Computed values

With r²SCAN, we obtain for ZrPd3Au2 (space group Cmmm, No. 65) a shear modulus μ of 63.3 GPa, a Young's modulus of 169 GPa, a Poisson's ratio ν of 0.33, a D_calc of 13.5 g/cm^3, a bulk modulus −V(∂P/∂V) of 170 GPa and a universal anisotropy of 0.37.
Calculations on Na2Y(CO3)F3 (space group Pbca, No. 61) with r²SCAN yield a computed Eg of 6.15 eV.
Calculations on Ti8ON4 (space group P-4m2, No. 115) with r²SCAN yield a color coordinate L* of 79, an a* (CIELAB colour) of 1, a b* of 2 and a CIELAB chroma of 3.
Calculations on V2CrFe (space group Fm-3m, No. 225) with r²SCAN yield a log-log slope of magnetic moment versus volume of 3.05 and a bulk modulus −V(∂P/∂V) of 111 GPa.
With r²SCAN, we obtain for Sr3Ag2Si4 (space group C2/m, No. 12) a B0 of 59 GPa.
Calculations on C7H11N3O3 (space group P-1, No. 2) with r²SCAN+rVV10 yield a convex hull distance ΔE_hull of 167 meV/atom, an E_coh of 4.64 eV atom⁻¹ and a D_calc of 1.50 g/cm^3.
Calculations on La2CuGaS5 (space group Cmc21, No. 36) with r²SCAN yield an unsigned quadrupole coupling constant (QCC) of Ga of 10.6 MHz and a frequency of the uppermost Ga NQR line of 6.07 MHz.
Calculations on NH4(HF)3F (space group R3c, No. 161) with r²SCAN+rVV10 yield an electron effective mass m* of 0.59 m0.